## La4Ir2Rh(110) (C2/m), d_slab = 12.2 Å
r²SCAN+D3(BJ) results
WF: 2.55 eV

## SrMg2Y(110) (P4/mmm), d_slab = 11.1 Å
DFT (r2SCAN) results
WF: 3.25 eV

## BaAu2GaSi (P4/nmm), (100) surface, 6.8 Å film
DFT-PBEsol results
WF: 3.48 eV

## TaW2Mo(110) (P4mm), d_slab = 6.7 Å
WC results
WF: 5.03 eV

## MnCo5Ga4(110) (P4/mmm), d_slab = 8.0 Å
hybrid DFT (HSE06) results
remark: doubtful
WF: 4.42 eV

## Ti3Sn2N5(100) (C2/m), d_slab = 15.0 Å
DFT (r2SCAN) results
WF: 3.85 eV

## Heusler Ni2CuSb(110), d_slab = 4.2 Å
r²SCAN+rVV10 results
WF: 4.62 eV

## CuPtSb (F-43m), (110) surface, 12.9 Å film
DFT (r2SCAN) results
WF: 4.80 eV

## Fe6Co(110) (I4/mmm), d_slab = 9.9 Å
DFT (r2SCAN) results
WF: 4.94 eV

## BaPt3 (R-3m), (11-20) surface, 9.1 Å film
hybrid DFT (HSE06) results
WF: 3.64 eV

## HfVS2Se2, point defect Cr_V in a sheet, 1 of 6 replaced
DFT-PBEsol results
WF: 5.49 eV

## BaAuSn(11-20) (P-6m2), d_slab = 12.2 Å
DFT-PBEsol results
WF: 3.54 eV